Calculated properties

isolated neutral C–Xe diatomic system, lowest electronic state found, head-on collision, vs. center-of-mass energy
functional: scalar-relativistic CCSD(T)
remark: not checked against measurements
classical turning point at 1000 eV: 0.4406 Å
classical turning point at 3000 eV: 0.2776 Å